[DD-PBE0] O vacancy holding two H in amorphous Ga-Zn oxide (Ga:Zn = 1:5), site-averaged (remark: a learned potential made the glass; not checked against measurements): transition level below conduction band (+2/0) = 0.47 eV, transition level below conduction band (+2/0, after any downhill hop at each charge) = 0.49 eV
[r2SCAN] F on O's site in amorphous InGaZnO4 (cooled at 3 K/ps), at an O site originally bonded to Ga at 1.89 Å, Ga at 1.89 Å, Ga at 1.92 Å (remark: a learned potential made the glass; not checked against measurements; one site in one model; one of its charges may have a lower form; in a larger cell the conduction band may take its electrons; includes a lasting rearrangement of the glass): transition level below conduction band (+1/-1) = -1.01 eV
[HSE06] B-diniobium pentoxide (space group C2/c), substitutional F impurity at the O site, occupying 8f with 2 Nb neighbours at an average 1.94 Å (remark: the host's gap is unsure; this method missed its lab check): transition level below conduction band (+1/0) = 0.30 eV
[HSE06 (relaxed in HSE06)] an O vacancy in amorphous In-Ga-Zn oxide (In:Ga:Zn = 5:1:6), mean over sites (remark: a learned potential made the glass; not checked against measurements; the RPA puts such levels lower in energy; leaves out sites that trap nothing, so probably too deep for the whole film; some of its traps are shallow in r2SCAN, and may ionise in a larger cell): transition level below conduction band (+2/0) = -0.16 eV, transition level below conduction band (+2/0, with both charges kept at one site) = -0.05 eV
[HSE06] interstitial O in amorphous Ga-Zn oxide (Ga:Zn = 5:1), at a site where it rests at charge 0 as a peroxide ion, with O bonded to Ga at 1.98 Å, Zn at 2.02 Å, and O bonded to Ga at 1.89 Å, Zn at 2.06 Å (remark: a learned potential made the glass; not checked against measurements, and a related check on crystals missed; a single hole may be bound too weakly; one site in one model): transition level below conduction band (-1/-2) = 2.00 eV, transition level above valence band (-1/-2) = 1.39 eV
[HISS] an O vacancy in amorphous In-Ga-Zn oxide (In:Ga:Zn = 10:1:1), 177-atom sample no. 1 (remark: a learned potential made the glass; not checked against measurements): transition level below conduction band (+2/0, between each charge's most stable site) = -0.33 eV
[HSE06] interstitial H in amorphous In-Ga-Sn-Zn oxide (In:Ga:Sn:Zn = 2:1:1:2), average of all samples (remark: a learned potential made the glass; not checked against measurements; the RPA puts such levels lower in energy): transition level below conduction band (+1/-1, between each charge's most stable site, counting only the hydride at -1) = -1.11 eV
[HSE06] interstitial H in amorphous In-Sn-Zn-O with an In:Sn:Zn atomic ratio of 3:1:2, model 5 (145 atoms/cell) (remark: a learned potential made the glass; not checked against measurements; the RPA puts such levels lower in energy): transition level below conduction band (+1/-1, between each charge's most stable site, counting only the hydride at -1) = -1.35 eV, transition level below conduction band (+1/-1, between each charge's most stable site) = -0.91 eV
[HSE06] O-vacancy defect in a-In-Al-Zn-O of metal composition In:Al:Zn = 3:1:2 (atomic), O-site coordination 1 In + 1 Al + 2 Zn, mean of 3 sites (remark: a learned potential made the glass; not checked against measurements; the RPA puts such levels lower in energy; some of its traps are shallow in r2SCAN, and may ionise in a larger cell): transition level below conduction band (+2/0) = -0.51 eV, transition level below conduction band (+2/0, after any downhill hop at each charge) = -0.56 eV, transition level below conduction band (+2/0, with both charges kept at one site) = -0.29 eV
[HSE06] F on O's site in amorphous In-Ga-Zn oxide (In:Ga:Zn = 2:3:1), at an O site originally bonded to Ga at 1.91 Å, Zn at 1.95 Å, Zn at 1.98 Å, In at 2.20 Å (remark: a learned potential made the glass; not checked against measurements; one site in one model; one of its charges may have a lower form; the ion has left its site, so it's more like an interstitial near a neutral vacancy; a lower form of another sort isn't counted): transition level below conduction band (+1/-1) = -0.49 eV
[HSE06] nitrogen substituting for oxygen in amorphous indium gallium oxide with In:Ga = 1:5, at an O site with original Ga–O bond lengths of 1.84, 1.85 and 2.14 Å (remark: a learned potential made the glass; not checked against measurements, and a related check on crystals missed; the RPA puts such levels lower in energy; one site in one model): transition level below conduction band (+1/-1) = 0.85 eV
[HSE06 (relaxed in HSE06)] N on O's site in amorphous Ga-Zn oxide (Ga:Zn = 2:1), at an O site originally bonded to Ga at 1.82 Å, Ga at 1.95 Å, Zn at 1.98 Å (remark: a learned potential made the glass; not checked against measurements, and a related check on crystals missed; the RPA puts such levels lower in energy; one site in one model): transition level below conduction band (+1/-1) = 0.90 eV
[r2SCAN] interstitial O in amorphous In-Ga-Zn oxide (In:Ga:Zn = 1:2:1), at a site where it rests at charge 0 as a peroxide ion, with O bonded to In at 2.11 Å, In at 2.21 Å, and O bonded to Zn at 2.03 Å, Zn at 2.21 Å, In at 2.25 Å (remark: a learned potential made the glass; not checked against measurements, and a related check on crystals missed; a single hole may be bound too weakly; one site in one model): transition level below conduction band (0/-1) = 0.33 eV, transition level below conduction band (-1/-2) = 1.00 eV, transition level above valence band (0/-1) = 1.30 eV, transition level above valence band (-1/-2) = 0.62 eV
[HISS] H interstitial in amorphous In-Sn-O (In:Sn = 9:1), average of all samples (remark: a learned potential made the glass; not checked against measurements): transition level below conduction band (+1/-1, between each charge's most stable site, counting only the hydride at -1) = -1.10 eV